First-principles data

formula; symmetry; case; method; result
tetragonal Zn₄BeSTe₄; I4̄; -; MACE-MPA-0 (machine-learned potential); wavenumber of the lowest-lying optical phonon at the Brillouin zone centre (negative if imaginary) 64.56 1/cm
trigonal S; P3₂21; +0.75% [0001] uniaxial strain; HSE06+D3; wavenumber of the lowest-lying optical phonon at the Brillouin zone centre (negative if imaginary) 19.97 1/cm
tetragonal intermetallic Zn₂Al; I4/mmm; -; vdW-DF3-opt2; wavenumber of the lowest-lying optical phonon at the Brillouin zone centre (negative if imaginary) 105.5 1/cm
triclinic TaCsOBrF₃; P1; -; r2SCAN+D3(BJ); "wavenumber of the lowest-lying optical phonon at the Brillouin zone centre (negative if imaginary) 61.39 1/cm; one-third of the trace of the high-frequency dielectric tensor 2.643; long-wavelength index of refraction (isotropic average) 1.626"
Ni2AuGa; P4/mmm; -; r²SCAN; wavenumber of the lowest-lying optical phonon at the Brillouin zone centre (negative if imaginary) 97.77 1/cm
monoclinic niobium tin platinum selenide NbSnPt₂Se₈; P2/m; -; rVV10; wavenumber of the lowest-lying optical phonon at the Brillouin zone centre (negative if imaginary) -83.91 1/cm
Zr5CN4; P-6m2; -; GGA-PBEsol; "wavenumber of the lowest-lying optical phonon at the Brillouin zone centre (negative if imaginary) 48.80 1/cm; phonon-induced electrical resistivity parallel to the basal plane at 300 K 72.40 μΩ-cm; phonon contribution to the c-axis resistivity at 300 K 49.17 μΩ-cm; λep 0.729; electron mean free path at 300 K 2.356 nm"
rhombohedral ordered In₀.₂₅Al₀.₇₅P₀.₅Sb₀.₅; R3m; -; HSE; wavenumber of the lowest-lying optical phonon at the Brillouin zone centre (negative if imaginary) 45.69 1/cm
trigonal Pb₂TeCl₂; P3̄m1; -; WC; wavenumber of the lowest-lying optical phonon at the Brillouin zone centre (negative if imaginary) 45.73 1/cm
tetragonal zinc silver antimonide ZnAgSb; P4/nmm; -; PET-OMat-S (machine-learned potential); wavenumber of the lowest-lying optical phonon at the Brillouin zone centre (negative if imaginary) 33.89 1/cm
trigonal titanium oxide Ti₆O; P3̄1m; biaxially strained by +1% in the (112̄0) plane; GFN1-xTB (tight binding); wavenumber of the lowest-lying optical phonon at the Brillouin zone centre (negative if imaginary) 154.3 1/cm
CdZn2S2Se; C222; +0.5% biaxial strain in the (001) plane; PET-MAD-S 1.6 (machine-learned potential); wavenumber of the lowest-lying optical phonon at the Brillouin zone centre (negative if imaginary) 35.75 1/cm